DFT results

With r2SCAN+rVV10//rev-vdW-DF2, we obtain for WO2I* → WO2* + I* on the Si-terminated tetragonal WSi2(112) surface (remark: the same calculation in rev-vdW-DF2 missed its lab check) an E_a from the adsorbed reactant of 0.19 eV.

With rev-vdW-DF2, we obtain for the reaction Al(N(CH3)2)2Cl* → Al(N(CH3)2)2* + Cl* on Al-terminated γ-TiAl(110) (remark: this method missed its lab check) an E_a from the adsorbed reactant of 0.40 eV and an apparent activation energy relative to the gas-phase reactant of -2.44 eV.

Calculations on the bond scission of adsorbed CH3NC(CH3)O that gives CH3C(O)NCH2* and H* on ruthenium (10-15) with r2SCAN+rVV10//rev-vdW-DF2 (remark: the same calculation in rev-vdW-DF2 missed its lab check) yield an E_a from the adsorbed reactant of 0.77 eV.

With r2SCAN+rVV10//rev-vdW-DF2, we obtain for the reaction AlH(N(CH3)2)* → AlH* + N(CH3)2* on Al/Ir-terminated IrAl(110) (remark: the same calculation in rev-vdW-DF2 missed its lab check; a bond is so stretched that an adsorbate may be little more than its pieces; the barrier may be far too high, as the path may not begin at the reactant's lowest pose) an E_a from the adsorbed reactant of 1.28 eV.

With rev-vdW-DF2, we obtain for the reaction CH2C(O)CC(C)O* → CH2C(C)O* + CCO* on Mo(110) (remark: this method missed its lab check) an E_a from the adsorbed reactant of 0.64 eV.

With r2SCAN+rVV10//rev-vdW-DF2, we obtain for the reaction Ti(cyclo[CCHCHCHCHCH])(C6H6)* → Ti(C6H6)* + cyclo[CCHCHCHCHCH]* on Al-terminated Al3Ti(110) (remark: the same calculation in rev-vdW-DF2 missed its lab check) an E_a from the adsorbed reactant of 0.08 eV.

Calculations on the reaction AlH(CH3)2Cl* → AlH(CH3)2* + Cl* on Al-terminated RuAl(100) with RPBE//rev-vdW-DF2 yield an E_a from the adsorbed reactant of 0.04 eV.

Calculations on the splitting of surface-bound Mo(NH)I into surface-bound Mo(NH) and one iodine adatom on the (001) face of beta-Mo2N terminated by molybdenum and nitrogen with rev-vdW-DF2 (remark: this method missed its lab check; the program warned about an electronic state) yield an E_a from the adsorbed reactant of 0.41 eV.

Calculations on the dissociation of cyclo[CH(SiI3)CHCHCHCH]* into cyclo[CH(SiI2)CHCHCHCH]* and I* on the Si-terminated PtSi(011) surface (axes b < a < c) with r2SCAN+rVV10//rev-vdW-DF2 (remark: the same calculation in rev-vdW-DF2 missed its lab check) yield an E_a from the adsorbed reactant of 0.67 eV and an apparent activation energy relative to the gas-phase reactant of -2.06 eV.

Calculations on dissociation of adsorbed cyclo[C(CH3)CH2CH2CH2CH2] into cyclo[C(CH3)CH2CH2CH2CH]* and H* on Pt(111) with r2SCAN+rVV10//rev-vdW-DF2 (remark: the same calculation in rev-vdW-DF2 missed its lab check) yield an E_a from the adsorbed reactant of 0.47 eV.

Calculations on the reaction BBB* → B2* + B* on Ir(211) with r2SCAN+rVV10//rev-vdW-DF2 (remark: the same calculation in rev-vdW-DF2 missed its lab check; the saddle has no imaginary mode on a rigid slab; the surface itself rearranges; the barrier may be too low, as DFT didn't follow the whole path) yield an E_a from the adsorbed reactant of 0.25 eV.

With RPBE//rev-vdW-DF2, we obtain for the reaction CpH* → (Cp)* + H* on Al-terminated θ-CuAl2(001) an E_a from the adsorbed reactant of 1.04 eV and an apparent activation energy relative to the gas-phase reactant of 0.43 eV.

With rev-vdW-DF2, we obtain for the formation of 2 CCC* from open-chain C6* on NiSi2(111) with Si termination (chain-C6: a chain of bare carbon atoms) (remark: this method missed its lab check; the surface itself rearranges; a much lower path may exist) an E_a from the adsorbed reactant of 2.45 eV.

Calculations on loss of one H atom from adsorbed AlH3F to the surface, forming AlH2F* and H*, on Al-terminated Al3Ta(110) with r2SCAN+rVV10//rev-vdW-DF2 (remark: the same calculation in rev-vdW-DF2 missed its lab check; only an estimate, as no saddle converged; the top lies below the separated reactants or products) yield an E_a from the adsorbed reactant of -0.01 eV.

With r2SCAN+rVV10//rev-vdW-DF2, we obtain for *N2H4 → *NH2NH + *H on Rh(111) predosed with chlorine to 4.0 atoms nm⁻² (supercell area of 1.01 nm²) (remark: the same calculation in rev-vdW-DF2 missed its lab check on clean surfaces' barriers; the slab's lower magnetic state isn't used) an E_a from the adsorbed reactant of 1.10 eV, a reverse activation energy relative to the separately adsorbed products of 1.08 eV and a coverage-induced shift of the transition-state energy from its clean-surface value, both relative to the gas phase of 0.10 eV.

Calculations on the reaction Ti(NH3)CpCl3* → TiCpCl3* + NH3* on N/Ti-terminated TiN(100) with r2SCAN+rVV10//rev-vdW-DF2 (remark: the same calculation in rev-vdW-DF2 missed its lab check) yield an E_a from the adsorbed reactant of 0.27 eV.